DFT results

An interstitial tantalum atom in zircon-type ZrSiO4 was studied in r²SCAN (remark: this charge state isn't settled), where its Bader charge of the Ta atom (defect charge +5) equals 2.93 e, its Bader charge of the Ta atom (defect charge +4) equals 2.59 e, its Bader charge of the Ta atom (defect charge +3) equals 2.25 e, its Bader charge of the Ta atom (defect charge +2) equals 1.90 e, its Bader charge of the Ta atom (defect charge +1) equals 1.58 e and its Bader charge of the Ta atom (defect charge 0) equals 1.22 e.